Mg2SnS4 (space group Pnma), at 300 K
functional: r2SCAN
frequency below which heat is carried in 100 nm grains (50%): 55 cm-1
frequency below which heat is carried in 100 nm grains (90%): 158 cm-1